According to HSE06 on r²SCAN geometries, a Zn atom (bonded to 4 O; 3.56 Å from the defect) at an O vacancy holding one H (charge -1; as H on metal; the missing O was bonded to 3 In and 1 Zn; nearest metals Zn at 1.7 Å, In at 2.0 Å, In at 2.3 Å, In at 2.3 Å and Zn at 3.0 Å) in non-crystalline InGaZnO4 (remark: such values missed their lab check; a learned potential made the glass; it may ionize in a larger cell; metals trap two of the electrons, and in HSE06 such forms are almost never as stable as charge +1) has a ⁶⁷Zn C_Q of -13.2 MHz.